{"compound": "Sr₄Zn", "space_group": "Pm-3m", "system": "cell parameters taken from Sr₄Ag", "method": "DFT-LDA", "remark": "without LO-TO splitting", "top optical phonon [cm⁻¹]": 166}
{"compound": "Cu3AsSe4", "space_group": "P-43m", "system": "at 1 GPa", "method": "HSE06 hybrid DFT", "remark": "without LO-TO splitting", "top optical phonon [cm⁻¹]": 253}
{"compound": "Mg2Sc2MoWO8", "space_group": "C2/m", "system": "-0.75% uniaxial strain along [010]", "method": "PET-OMat-S (machine-learned potential)", "remark": "not the ground state; doubtful: it relaxed to a cell whose proportions differ from the given one's by over 8%; without LO-TO splitting", "top optical phonon [cm⁻¹]": 587}
{"compound": "Ca₂As₂O₇", "space_group": "C2/m", "system": "cell parameters taken from Ca₂Ta₂O₇", "method": "r2SCAN meta-GGA", "remark": "without LO-TO splitting", "top optical phonon [cm⁻¹]": 928}
{"compound": "Rh6CuNiAl4", "space_group": "I4/mmm", "system": "-2.25% biaxial strain in the (100) plane", "method": "PET-OMat-S (machine-learned potential)", "remark": "without LO-TO splitting", "top optical phonon [cm⁻¹]": 376}
{"compound": "Ni₂SnSb", "space_group": "R-3m", "method": "HSE06 hybrid DFT", "remark": "doubtful: it relaxed to a cell whose proportions differ from the given one's by over 8%; without LO-TO splitting", "top optical phonon [cm⁻¹]": 163}
{"compound": "W3MoS3Se5", "space_group": "P3m1", "system": "-1% biaxial strain in the (0001) plane", "method": "rVV10", "remark": "without LO-TO splitting", "top optical phonon [cm⁻¹]": 399}
{"compound": "AgCu₂AsS₄", "space_group": "I-42m", "method": "MACE-MPA-0 (machine-learned potential)", "remark": "without LO-TO splitting", "top optical phonon [cm⁻¹]": 297}